Computed values

1. surface-hydroxylated (0001) α-Al2O3 (areal density of bridging OH = 15.3 nm⁻²), C atom (in a molecule with no bond to the surface; bonded to 2 H and 2 C; one of 2 alike) of intact adsorbed (benzene)(1,3-cyclohexadiene)ruthenium, coverage = 0.73/nm2: r2SCAN ΔSCF on r2SCAN+rVV10 geometries (remark: its lab check passed, but had no case like this) C 1s BE (vs. E_vac of the adsorbate-free surface, one-point calibration to experiment) 289.02 eV
2. silanol-terminated SiO2 (α-cristobalite, (101) face) with 4.9 single ≡Si–OH sites per nm², C atom (in C2H9N2Si; bonded to 3 H and N; one of 2 alike) of the adsorbed product of the step O-SiH(NMe2)2* + NH3 → O-SiH(NH2)(NMe2)* + HNMe2 (earlier: SiH(NMe2)3 binds at O-H and loses NMe2 as HNMe2), coverage = 0.61/nm2: HSE06 ΔSCF on r2SCAN+rVV10 geometries (remark: its lab check passed, but had no case like this; the product may have lower forms) C 1s BE (vs. E_vac of the adsorbate-free surface, one-point calibration to experiment) 291.16 eV
3. hydroxylated monoclinic HfO2(-111), with 2.3 terminal OH and 2.3 bridging OH per nm², C atom (bonded to O and S, and to O of the surface) of intact adsorbed COS, coverage 0.76 per nm²: HSE06 ΔSCF on r2SCAN+rVV10 geometries (remark: its lab check passed, but had no case like this; at best metastable, as a reacted form is lower; less sure, as electrons probably drifted into a level that the hole pulls down) C 1s BE (vs. E_vac of the adsorbate-free surface, one-point calibration to experiment) 294.12 eV